## amorphous InGaZnO4 with a low mass density of 4.75 g cm⁻³, In atom (bonded to 5 O; to 6 O without the defect; 2.68 Å from the defect) at an O vacancy (charge +2; the missing O was bonded to 2 In, 1 Ga and 1 Zn; nearest metals Ga at 2.1 Å, In at 2.2 Å, In at 2.7 Å, Zn at 2.9 Å and Ga at 3.1 Å)
HSE06 on r2SCAN geometries results
remark: such values missed their lab check, which had only other elements; a learned potential made the glass; includes a lasting rearrangement of the glass
quadrupole coupling C_Q of ¹¹⁵In: 359 MHz